According to DFT (r2SCAN), orthorhombic Ir<sub>3</sub>HfSc<sub>2</sub>Ge<sub>3</sub> (Amm2) has a Fermi-level density of states g(E<sub>F</sub>) in the presence of SOC of 0.37 per eV per atom. According to r2SCAN+rVV10, orthorhombic TiCuBi<sub>2</sub>S<sub>5</sub> (Cmc2<sub>1</sub>) has a Fermi-level density of states g(E<sub>F</sub>) in the presence of SOC of 0.35 per eV per atom.